First-principles data

crystal & symmetry & functional & remark & hole mass (harmonic mean over directions) [m_e] \\
\hline
ZrO2 & P42/nmc & r²SCAN & doubtful & 1.493 \\